{"formula": "gaseous V(OMe)4", "case": "name: tetramethoxovanadium", "xc": "B2GP-PLYP-D3(BJ)//ωB97X-D3(BJ)", "remark": "not checked against measurements", "vertical ionization energy [eV]": 6.72, "adiabatic ionization energy [eV]": 6.22, "vertical electron affinity [eV]": 0.11, "adiabatic electron affinity [eV]": 1.03, "anion vertical detachment energy [eV]": 1.67}
{"formula": "gaseous pyridazine", "xc": "ωB97M-V//ωB97X-D3(BJ)", "vertical ionization energy [eV]": 9.21, "adiabatic ionization energy [eV]": 8.61}
{"formula": "gaseous Zr(MeCp)(OMe)", "case": "name: methoxo(methylcyclopentadienyl)zirconium", "xc": "B2GP-PLYP-D3(BJ)//ωB97X-D3(BJ)", "remark": "not checked against measurements", "vertical ionization energy [eV]": 5.63, "adiabatic ionization energy [eV]": 5.59, "vertical electron affinity [eV]": 0.11}
{"formula": "gaseous RuF2(CO)4", "case": "name: tetracarbonyldifluororuthenium", "xc": "B2GP-PLYP-D3(BJ)//ωB97X-D3(BJ)", "remark": "not checked against measurements", "vertical ionization energy [eV]": 9.98, "adiabatic ionization energy [eV]": 9.51, "vertical electron affinity [eV]": 0.72, "adiabatic electron affinity (the anion is in loosely held pieces) [eV]": 1.77, "anion vertical detachment energy (the anion is in loosely held pieces) [eV]": 3.32}
{"formula": "gaseous BH2(OiPr)", "case": "name: isopropoxyborane", "xc": "r²SCAN-D4//ωB97X-D3(BJ)", "remark": "not checked against measurements", "vertical ionization energy [eV]": 10.50, "adiabatic ionization energy [eV]": 9.54}
{"formula": "gaseous c-C4F7", "case": "name: heptafluorocyclobutyl radical", "xc": "PBE0-D3(BJ)//ωB97X-D3(BJ)", "remark": "not checked against measurements", "vertical ionization energy [eV]": 10.79, "vertical electron affinity [eV]": 2.14, "anion vertical detachment energy [eV]": 3.78}
{"formula": "gaseous HfI(NMe2)3", "case": "name: tris(dimethylamido)iodohafnium", "xc": "B2GP-PLYP-D3(BJ)//ωB97X-D3(BJ)", "remark": "not checked against measurements", "vertical ionization energy [eV]": 8.07, "adiabatic ionization energy [eV]": 7.48}
{"formula": "gaseous GaMe2Br", "case": "name: bromodimethylgallium", "xc": "r²SCAN-D4//ωB97X-D3(BJ)", "remark": "this method's mean absolute error is over its lab check's limit", "vertical ionization energy [eV]": 9.34}
{"formula": "gaseous NiCpH", "case": "name: (cyclopentadienyl)hydridonickel", "xc": "ωB97M-V//ωB97X-D3(BJ)", "remark": "not checked against measurements; spin-contaminated", "vertical ionization energy [eV]": 8.50}
{"formula": "gaseous WFCl2", "case": "name: dichlorofluorotungsten", "xc": "ωB97M-V//ωB97X-D3(BJ)", "remark": "not checked against measurements", "vertical ionization energy [eV]": 8.66, "vertical electron affinity [eV]": 1.37}
{"formula": "gaseous (CH2SiH3)2", "case": "name: 1,4-disilabutane", "xc": "ωB97M-V//ωB97X-D3(BJ)", "vertical ionization energy [eV]": 10.11, "adiabatic ionization energy [eV]": 9.10}
{"formula": "gaseous RuCpMe(CO)", "case": "name: carbonyl(cyclopentadienyl)(methyl)ruthenium", "xc": "B2GP-PLYP-D3(BJ)//ωB97X-D3(BJ)", "remark": "not checked against measurements", "vertical ionization energy [eV]": 7.72, "adiabatic ionization energy [eV]": 7.29, "vertical electron affinity [eV]": 0.92, "adiabatic electron affinity [eV]": 1.39, "anion vertical detachment energy [eV]": 1.79}
{"formula": "gaseous AlCl2(OMe)", "case": "name: dichloro(methoxo)aluminium", "xc": "PBE0-D3(BJ)//ωB97X-D3(BJ)", "remark": "not checked against measurements", "vertical ionization energy [eV]": 10.80, "adiabatic ionization energy [eV]": 10.09, "adiabatic electron affinity [eV]": 1.03, "anion vertical detachment energy [eV]": 2.51}
{"formula": "gaseous InF3(thf)", "case": "name: trifluoro(tetrahydrofuran)indium", "xc": "ωB97M-V//ωB97X-D3(BJ)", "remark": "not checked against measurements", "vertical ionization energy [eV]": 11.46, "adiabatic ionization energy (the cation is rearranged) [eV]": 9.65, "vertical electron affinity [eV]": 0.01, "adiabatic electron affinity (the anion is in loosely held pieces) [eV]": 1.52, "anion vertical detachment energy (the anion is in loosely held pieces) [eV]": 3.95}
{"formula": "gaseous TaCl4(acac)", "case": "name: (acetylacetonato)tetrachlorotantalum", "xc": "r²SCAN-D4//ωB97X-D3(BJ)", "remark": "not checked against measurements", "vertical ionization energy [eV]": 9.23, "adiabatic ionization energy [eV]": 8.84, "vertical electron affinity [eV]": 2.04, "adiabatic electron affinity [eV]": 2.38, "anion vertical detachment energy [eV]": 2.65}
{"formula": "gaseous SiCl2(OMe)", "case": "name: dichloro(methoxo)silicon", "xc": "ωB97M-V//ωB97X-D3(BJ)", "remark": "not checked against measurements", "vertical ionization energy [eV]": 8.51, "adiabatic ionization energy [eV]": 7.14, "vertical electron affinity [eV]": 1.48, "adiabatic electron affinity [eV]": 2.68, "anion vertical detachment energy [eV]": 3.56}